Simulation summary

With r²SCAN, we obtain for orthorhombic Al8 Co4 Ni1 Pt2 Ti1 (Imm2, #44) (remark: doubtful: it includes the strain energy of another functional's geometry) an E_mix (ref. Co2PtNiAl4 and Co2PtTiAl4, both Amm2) of 35.24 meV per atom.